DFT results

Formula; Space group; Case; Theory; Result
monoclinic HfO2; P21/c; Na on Hf's site; r2SCAN with HSE06 band edges; emission bandwidth at 300 K for electron capture by a center of charge -2 0.74 eV
CdCu2S3SeSi; Cm; substitutional indium on the cadmium site; r2SCAN with HSE06 band edges; luminescence band width at 300 K for capture of a hole by the defect with charge 0 0.37 eV